Calculated properties

[r2SCAN] O₄SiZr (space group I4₁/amd), interstitial Br diffusion, path: the lowest for long-range travel along one line, charge +1 (remark: not checked against measurements): migration barrier = 0.31 eV
[PBEsol on r²SCAN geometries] CNb (space group Fm3̄m), vacancy-mediated migration of Ca, substitutional on the Nb site, paired with V_Nb (remark: not checked against measurements; the ideal crystal is unstable in this method; activation energies built on it missed their lab check): migration barrier (in all three dimensions) = 5.29 eV, top of the highest hop in which the guest moves (above the lowest guest-vacancy pair) = 3.90 eV
[PBEsol] diffusion of the pair of substitutional Mo and a vacancy on Al sites along the Σ5 (210)[001] symmetric tilt grain boundary in L12 Al3Sc (remark: not checked against measurements): migration barrier (along [001]) = 1.12 eV, migration barrier (along [1-20]) = 1.75 eV, migration barrier in the easiest direction minus the bulk's = -0.84 eV, migration barrier in the easiest direction minus the bulk's, plus the segregation energy = -2.12 eV
[PBEsol on r²SCAN geometries] Ti2AlC (space group P63/mmc), Rh migration by the vacancy mechanism, on Al's site, paired with a vacancy of Al (remark: not checked against measurements; activation energies built on it missed their lab check): migration barrier (within the (001) plane) = 0.93 eV, top of the highest hop in which the guest moves (above the lowest guest-vacancy pair) = 0.34 eV
[optB86b-vdW on r²SCAN geometries] NbSi₂ (space group P6₂22), vacancy-mediated migration of Fe, substitutional on the Nb site, paired with V_Nb (remark: not checked against measurements; an upper bound; activation energies built on it missed their lab check): migration barrier (in all three dimensions) = 4.70 eV, top of the highest hop in which the guest moves (above the lowest guest-vacancy pair) = 4.27 eV
[PBEsol on r²SCAN geometries] NTa (space group P6̄m2), interstitial Ge diffusion (remark: not checked against measurements): migration barrier (within the (001) plane) = 3.30 eV, upper bound on the migration barrier (in all three dimensions) = 5.50 eV, solution energy at the highest saddle (against bulk Ge) = 13.21 eV, energy of the true interstitial above the lowest form, where it takes a host atom's site = 2.64 eV, migration barrier as a true interstitial, never resting on a host atom's site = 1.64 eV
[PBEsol] cubic O₃Y₂ (space group Ia3̄), interstitial Au diffusion, path: the lowest for long-range travel, charge +1 (remark: not checked against measurements): migration barrier = 0.65 eV, migration volume (positive if pressure raises the barrier) = -1.2 Å³, slope of the migration barrier with tensile biaxial strain in the (001) plane (minimum over orientations) = -17 meV/%, slope of the migration barrier with tensile biaxial strain in the (001) plane (maximum over orientations) = 39 meV/%, slope of the migration barrier with tensile strain under uniaxial stress along [110] (minimum over orientations) = -23 meV/%, slope of the migration barrier with tensile strain under uniaxial stress along [110] (maximum over orientations) = 35 meV/%
[optB86b-vdW on r²SCAN geometries] Al₃Ru₂ (space group I4/mmm), vacancy-mediated migration of Pd, initial configuration Pd on Al site plus V(Al), ground-state pair has Pd shifted to the Ru site (remark: not checked against measurements; an upper bound; activation energies built on it missed their lab check): migration barrier (within the (001) plane) = 1.23 eV, upper bound on the migration barrier (in all three dimensions) = 2.75 eV, top of the highest hop in which the guest moves (above the lowest guest-vacancy pair) = 0.42 eV